Calculated properties

BaGeNi in C2/m / DFT-r2SCAN / volume-specific absorption cross-section σ$_{abs}$/V of a small sphere in H₂O (400–700 nm): 23 μm²/μm³ / volume-specific absorption cross-section σ$_{abs}$/V of a small sphere in H₂O (700–1350 nm): 7.5 μm²/μm³